According to r2SCAN, NaYSiSe4 (#40) has a crystal density of 4.20 g/cc, a formation energy with respect to competing phases of 50 meV atom⁻¹ and a cohesive energy of the solid of 4.17 eV atom⁻¹.